Calculated properties

amorphous Al2O3 with 7.2 OH per nm², Ti atom (bonded to 4 Cl, and to 2 O of the surface) of intact adsorbed TiCl4, coverage 0.90 per nm²
functional: r2SCAN ΔSCF on r2SCAN+rVV10 geometries
remark: not checked against measurements; one small patch, and a learned potential made the glass; the surface is metastable, as it has a lower form; less sure for a transition metal in a compound
initial-state contribution to the titanium 2p3/2 chemical shift from titanium with 4 bonded chlorine neighbours in TiCl$_4$ vapour: -0.41 eV